trigonal SnMo3S2Se6 (P3m1, #156) was studied in r²SCAN+rVV10, where its average volume per atom equals 21 Å³ per atom.
Mo3VS8 (P-6m2) (at 3 GPa) was studied in HSE06+D3(BJ), where its magnetization M equals 0.1 μB/atom.